Simulation summary

[r2SCAN meta-GGA] BaPt2Zn2 [I4/mmm], (100) surface, 8.6 Å film: theoretical band gap E_g = 0.00 eV
[r2SCAN meta-GGA] Ni2SeTe2 [P-1], (001) surface, 9.9 Å film: ⟨d_NN⟩ = 2.422 angstrom, film thickness measured between the outermost atomic centers = 7.844 angstrom, shortest interatomic contact = 2.329 angstrom
[r2SCAN+SOC] PtAu3 [Pmmm], (110) surface plane, d_slab = 11.6 Å: density of states N(E) averaged over approximately E_F ± 0.2 eV = 0.392 states/eV per atom
[AM05+U] Ba2IrZnO6 [Fm-3m] (remark: not the ground state; doubtful: the moment doesn't fit the electron count, so bands are partly filled on this k-mesh): maximum site-projected spin moment = 1.225 μB
[vdW-DF3-opt2] spinel ZnGa2O4 [Fd-3m], Se substituting for Zn, 12.5% Se: theoretical HOMO-LUMO gap = 0.810 eV
[r2SCAN+SOC] Ir3Cu4Al3 [P2/m], (100) surface plane, d_slab = 5.6 Å: theoretical band gap E_g = 0.00 eV
[BEEF-vdW] TiMnAl2 [P4/mmm]: density of states N(E) averaged over approximately E_F ± 0.4 eV = 0.742 states/eV per atom, spin polarisation near the Fermi level = -19.02 %, maximum site-projected spin moment = 2.318 μB
[HSE06 hybrid DFT] NpRh2Ge2 [I4/mmm]: density of states N(E) averaged over approximately E_F ± 0.4 eV = 0.331 states/eV per atom, spin polarisation near the Fermi level = 5.97 %, maximum site-projected spin moment = 3.878 μB
[r2SCAN meta-GGA] BeCd3Zn2Te6 [P1], manganese incorporated on the zinc sublattice (site 1 of 2), 1-in-4 replacement: net spin magnetization integrated over the cell = 5 μB, maximum site-projected spin moment = 4.500 μB
[r2SCAN meta-GGA] Sn2PbTeO4Br2 [Amm2]: formation enthalpy = -1.20 eV per atom
[WC] Y3Sc7, (100) film, about 8 Å thick ({110} on the underlying cubic axes), with Hf for the outermost Sc: density of states N(E) averaged over approximately E_F ± 0.2 eV = 1.712 states/eV per atom
[mBEEF] W2SSe2Te [P3m1], neutral vacant tungsten site (next to 3 Se and 3 Te), 24-atom simulation cell (remark: doubtful: the moment doesn't fit the electron count, so bands are partly filled on this k-mesh): theoretical HOMO-LUMO gap = 0.000 eV
[r2SCAN+SOC] TiAl3-type Pd3In [I4/mmm]: density of states N(E) averaged over approximately E_F ± 0.4 eV = 0.484 states/eV per atom
[HSE06 hybrid DFT] Cs2MgPbP2 [P-4m2]: density of states N(E) averaged over approximately E_F ± 0.4 eV = 0.152 states/eV per atom
[r2SCAN+SOC] Pd2Bi [P-62m], (10-10) surface plane, d_slab = 20.0 Å (remark: doubtful: it includes the strain energy of another functional's geometry): surface energy = 0.81 J/m2
[HSE06 hybrid DFT] Ag5Sn [Cmmm], (100) surface, 8.4 Å film: density of states N(E) averaged over approximately E_F ± 0.2 eV = 0.178 states/eV per atom